Simulation summary

* theta-Al2O3 (C2/m), F on O's site next to interstitial H, charge -1, spin 1/2, on the O site with 3 Al at a mean 1.83 Å, about C1 symmetry, nucleus: O with 3 Al at 1.76 to 1.79 Å, 1.76 Å from the atom with the most spin: hybrid DFT (HSE06) (remark: this charge is never the stable one) isotropic part of the ¹⁷O hyperfine tensor -141 MHz, anisotropic part b of the ¹⁷O hyperfine interaction (A∥ = a$_{iso}$ + 2b) -10.6 MHz, ¹⁷O quadrupole coupling constant 2.89 MHz, η$_{Q}$ 0.43, atomic spin population (Voronoi partitioning) 0.079 electrons, spin-up minus spin-down s occupation in the atom's PAW sphere 0.015 electrons
* HfZrO4 (Pc), Cr on Hf's site, polar orthorhombic phase, Hf and Zr in alternate (001) planes, charge 0, spin 1, about C1 symmetry, nucleus: O with 1 Cr at 2.12 Å, 2 Zr at 2.14 to 2.34 Å and 1 Hf at 2.25 Å, 2.12 Å from the atom with the most spin: r2SCAN on HSE06 geometries (remark: in a test radical the isotropic part was over 25% off the all-electron value) isotropic part of the ¹⁷O hyperfine tensor -0.03 MHz, anisotropic part b of the ¹⁷O hyperfine interaction (A∥ = a$_{iso}$ + 2b) 1.04 MHz
* alpha-quartz SiO$_{2}$, Zr incorporated on the Si sublattice neighboring Zr incorporated on the Si sublattice, charge -1, spin 1/2, about C1 symmetry, nucleus: O with 2 Si at 1.61 to 1.62 Å, 3.58 Å from the atom with the most spin: PBEsol on HSE06 geometries (remark: a lower, rearranged state exists) isotropic part of the ¹⁷O hyperfine tensor -15.7 MHz, anisotropic part b of the ¹⁷O hyperfine interaction (A∥ = a$_{iso}$ + 2b) -0.80 MHz, ¹⁷O quadrupole coupling constant -4.96 MHz, atomic spin population (Voronoi partitioning) 0.023 electrons
* monoclinic ZrO$_{2}$ (P2$_{1}$/c), Ca incorporated on the Zr sublattice neighboring Cl incorporated on the O sublattice, charge -2, spin 1/2, on the O site with 3 Zr at a mean 2.09 Å, about C1 symmetry, nucleus: O with 4 Zr at 2.13 to 2.23 Å, 2.16 Å from the atom with the most spin: hybrid DFT (HSE06) isotropic part of the ¹⁷O hyperfine tensor 0.30 MHz, anisotropic part b of the ¹⁷O hyperfine interaction (A∥ = a$_{iso}$ + 2b) -2.82 MHz, ¹⁷O quadrupole coupling constant -1.01 MHz, η$_{Q}$ 0.73, atomic spin population (Voronoi partitioning) 0.038 electrons, p-orbital spin population in the atom's PAW sphere 0.003 electrons
* rutile GeO$_{2}$, Ga incorporated on the Ge sublattice neighboring Si incorporated on the Ge sublattice, charge +1, spin 1, about Cs symmetry, nucleus: O with 3 Ge at 1.89 to 1.90 Å, 2.64 Å from the atom with the most spin, mean of 2 alike: PBEsol on HSE06 geometries (remark: not a gapped ground state in this method) isotropic part of the ¹⁷O hyperfine tensor -1.20 MHz, anisotropic part b of the ¹⁷O hyperfine interaction (A∥ = a$_{iso}$ + 2b) -3.77 MHz, ¹⁷O quadrupole coupling constant 6.95 MHz, atomic spin population (Voronoi partitioning) 0.046 electrons
* monoclinic HfO$_{2}$ (P2$_{1}$/c), Sn incorporated on the Hf sublattice neighboring Y incorporated on the Hf sublattice, charge 0, spin 1/2, about C1 symmetry, nucleus: O with 3 Hf at 2.04 to 2.13 Å, 2.77 Å from the atom with the most spin: DD-PBE0 on HSE06 geometries isotropic part of the ¹⁷O hyperfine tensor -3.53 MHz, anisotropic part b of the ¹⁷O hyperfine interaction (A∥ = a$_{iso}$ + 2b) -4.20 MHz, ¹⁷O quadrupole coupling constant 0.76 MHz, atomic spin population (Voronoi partitioning) 0.023 electrons
* cubic Y2O3 (Ia-3), Zr on Y's site, charge 0, spin 1/2, on the Y site with 6 O at a mean 2.28 Å, about C3 symmetry, nucleus: O with 4 Y at 2.25 to 2.32 Å, 5.75 Å from the atom with the most spin, mean of 3 alike: r2SCAN on HSE06 geometries (remark: in a test radical the isotropic part was over 25% off the all-electron value) isotropic part of the ¹⁷O hyperfine tensor -2.66 MHz, anisotropic part b of the ¹⁷O hyperfine interaction (A∥ = a$_{iso}$ + 2b) -0.29 MHz
* beta-Ga$_{2}$O$_{3}$, Fe incorporated on the Ga sublattice neighboring Si incorporated on the Ga sublattice, charge +1, spin 5/2, on the Ga site with 4 O at a mean 1.84 Å and the Ga site with 6 O at a mean 2.00 Å, about Cs symmetry, nucleus: O with 3 Ga at 1.87 to 2.09 Å and 1 Fe at 2.12 Å, 2.12 Å from the atom with the most spin, mean of 2 alike: hybrid DFT (HSE06) isotropic part of the ¹⁷O hyperfine tensor -9.46 MHz, anisotropic part b of the ¹⁷O hyperfine interaction (A∥ = a$_{iso}$ + 2b) -2.53 MHz, ¹⁷O quadrupole coupling constant -2.54 MHz, η$_{Q}$ 0.53, atomic spin population (Voronoi partitioning) 0.072 electrons, spin-up minus spin-down s occupation in the atom's PAW sphere 0.006 electrons
* zircon-type HfSiO$_{4}$, Mn incorporated on the Hf sublattice, charge -1, spin 2, about C2v symmetry, nucleus: O with 1 Si at 1.61 Å, 1 Hf at 2.07 Å and 1 Mn at 2.22 Å, 2.22 Å from the atom with the most spin, mean of 2 alike: PBEsol on HSE06 geometries isotropic part of the ¹⁷O hyperfine tensor -9.49 MHz, anisotropic part b of the ¹⁷O hyperfine interaction (A∥ = a$_{iso}$ + 2b) -2.17 MHz, ¹⁷O quadrupole coupling constant -2.60 MHz, atomic spin population (Voronoi partitioning) 0.054 electrons
* rutile (TiO$_{2}$), Pt incorporated on the Ti sublattice, charge +1, spin 1/2, about C1 symmetry, nucleus: O with 1 Pt at 1.97 Å and 2 Ti at 1.98 Å, 2.76 Å from the atom with the most spin: DD-PBE0 on HSE06 geometries isotropic part of the ¹⁷O hyperfine tensor -0.74 MHz, anisotropic part b of the ¹⁷O hyperfine interaction (A∥ = a$_{iso}$ + 2b) -5.28 MHz, ¹⁷O quadrupole coupling constant -6.79 MHz, atomic spin population (Voronoi partitioning) 0.031 electrons
* zircon (ZrSiO$_{4}$), oxygen–silicon divacancy, charge -3, spin 1/2, about Cs symmetry, nucleus: O with 2 Zr at 1.92 to 2.00 Å, 4.57 Å from the atom with the most spin: DD-PBE0 on HSE06 geometries isotropic part of the ¹⁷O hyperfine tensor -2.32 MHz, anisotropic part b of the ¹⁷O hyperfine interaction (A∥ = a$_{iso}$ + 2b) -2.47 MHz, ¹⁷O quadrupole coupling constant 1.30 MHz, atomic spin population (Voronoi partitioning) 0.032 electrons
* tetragonal SrTiO$_{3}$, Pt incorporated on the Ti sublattice, charge +1, spin 1/2, about C1 symmetry, nucleus: O with 1 Pt at 1.93 Å, 1 Ti at 2.07 Å and 3 Sr at 2.64 to 2.78 Å, 1.93 Å from the atom with the most spin: PBEsol on HSE06 geometries (remark: some of the distortion may be the host's own) isotropic part of the ¹⁷O hyperfine tensor -4.19 MHz, anisotropic part b of the ¹⁷O hyperfine interaction (A∥ = a$_{iso}$ + 2b) -19.7 MHz, ¹⁷O quadrupole coupling constant -6.58 MHz, atomic spin population (Voronoi partitioning) 0.132 electrons